Calculated properties

BaAuAl6 [P4/mmm] | DFT-HSE06 (remark: doubtful: it includes the strain energy of another functional's geometry) | E_form -0.3 eV/atom
RhNiCu6 [P4/mmm, #123] | WC | density of states within about 0.2 eV of the Fermi energy 0.740 states/eV per atom